Computed values

crystal & symmetry & method & result \\
\hline
Ta3Co8Sn & R3m & PET-OMat-S (machine-learned potential) & frequency of the highest optical mode at Γ in the computed cell 365.3 cm-1 \\
Co$_{8}$FeMn$_{10}$Ni & I4/mmm, No. 139 & MEAM (force field) & frequency of the highest optical mode at Γ in the computed cell 263.0 cm-1; ΔE$_{mix}$ vs. P4/mmm Mn$_{5}$FeCo$_{4}$ and P4/mmm Mn$_{5}$NiCo$_{4}$ -4.598 meV atom⁻¹ \\
TiNb5Co4Ni2 & Imm2 & PET-OMat-S (machine-learned potential) & frequency of the highest optical mode at Γ in the computed cell 292.6 cm-1 \\
Lu$_{5}$O$_{12}$SbTe & P1, No. 1 & MACE-MPA-0+D3(BJ) (machine-learned potential) & frequency of the highest optical mode at Γ in the computed cell 651.1 cm-1; ΔE$_{mix}$ vs. R-3 Sb$_{6}$TeO$_{12}$ and R-3 Lu$_{6}$TeO$_{12}$ 10.71 meV atom⁻¹ \\